## ordered In₀.₆Al₀.₄As₀.₄Sb₀.₆ (Imm2, #44)
r²SCAN results
computed E_g: 0.30 eV

## Suzuki-type Li6MgBr8 (Fm-3m)
HSE06@PBE results
computed E_g: 5.98 eV